DFT results

According to DFT (r2SCAN), MgCu2SnSe3Te (#8) (remark: without LO-TO splitting) has a highest zone-center phonon frequency of 289 cm-1.